## hydrogen interstitial at the coincident-site interface joining IrAl(110) to the O-terminated α-quartz-type SiO2(0001) face, most stable solute position, Γ = 1/1.27 atoms/nm², 10:6 interface supercell, twisted by 0°, SiO2 lattice strained 1.4% and -0.6%
DFT-r2SCAN results
remark: an idealized interface, with no sites tried inside the SiO2; the partner has distorted; the host has moments that may be an artifact
shortest H–Ir interatomic distance involving the solute: 1.57 Å
net Bader charge of the H solute: -0.05 e
Voronoi polyhedral volume of the H solute atom: 16.4 Å^3